DFT-LDA gives La2AsSe in Fmmm (remark: doubtful: it includes the strain energy of another functional's geometry) a total energy with respect to the Pmmn-ordered phase of -1.972 meV/atom.